Within HSE06, orthorhombic BaYCuS3 (Cmcm, orthorhombic) is found to have a computed E_gap of 2.1 eV. Within strained cells' levels (r2SCAN, without spin-orbit coupling), orthorhombic Sr3CeS7 (Imm2, orthorhombic) is found to have a conduction-band deformation potential of 0.8 eV.